Formula; Space group; Theory; Ionisation energy by DD-RSH-CAM at the most stable face [eV]; Electron affinity by DD-RSH-CAM [eV]
rhombohedral sodium azide (01-12) surface; -; DD-RSH-CAM, with the vacuum from r2SCAN+rVV10; 7.43; -0.67
LiCsO (100) surface; Cmce; DD-RSH-CAM, with the vacuum from r2SCAN+rVV10; 3.24; -1.96
LiRbO (001) surface; P4/nmm; DD-RSH-CAM, with the vacuum from r2SCAN+rVV10; 2.18; -2.69